DFT results

GGA-PBEsol predicts that monoclinic intermetallic FeCo6Ga3 (#11) (-1.5% uniaxial strain along [100]) has a mean density of states in a window of roughly ±0.4 eV centred on EF of 0.861 states/eV per atom, a spin polarization near EF of -42.37 %, a largest local magnetic moment (spin contribution) of 2.763 μ_B, an E_strained − E_unstrained of 1.922 meV per atom and a uniaxial stress (tension positive) of -3.291 GPa. TASK predicts that As4Se3 (R-3m) has a theoretical E_gap of 0.00 eV. r²SCAN gives α-La2WO6 (-0.75% biaxial strain in the (001) plane) (remark: without LO-TO splitting) an ω_max(Γ) of 892 1/cm. r2SCAN+rVV10 gives orthorhombic intermetallic MnNi5Cu6 (#71) (at 3 GPa) a total magnetic moment per atom of 0.49 Bohr magnetons per atom. r2SCAN+rVV10 gives monoclinic C5RuSe5 (#15) a me* of 2.87 m_0. PET-MAD-S 1.6 (machine-learned potential) predicts that trigonal intermetallic La2Cu6In (#164) (remark: without LO-TO splitting) has an ω_max(Γ) of 185 1/cm. HSE06+BSE predicts that rhombohedral KTaF6 (potassium tantalum fluoride) (#166) has a binding energy of the lowest Q = 0 exciton of 4.255 eV, an EX (lowest bright state) of 4.709 eV, a reflectance (589 nm) of 4.002 % and a RI at 589 nm of 1.500. MACE-MPA-0 (machine-learned potential) predicts that trigonal BiAs2Te3 (#164) (remark: doubtful: it includes the strain energy of another functional's geometry) has a heat of formation of -0.08 eV/atom. GGA-PBEsol gives trigonal Mg3Hg3Se5Te (#156) a second-order elastic constant C44 of 11.92 GPa, a Poisson's ratio (Hill) of 0.368, a longitudinal sound speed in the polycrystalline material of 3.339 km/s, an isotropic aggregate VS of 1.526 km/s and an elastic Debye temperature θD of 167.5 K. MACE-MPA-0 (machine-learned potential) predicts that TaCoCu4 (F-43m) has a lowest optical phonon frequency at Γ (imaginary shown as negative) of 76.35 1/cm. mTASK predicts that monoclinic C18H10Cl2O2S2 (#14) has a me* of 2.35 m_0. HSE predicts that cubic RuCuP (ruthenium copper phosphide) (#216) (on the lattice of RuPtP) has a mean density of states in a window of roughly ±0.2 eV centred on EF of 0.415 states/eV per atom and an average vF of 7.490 10⁵ m/s.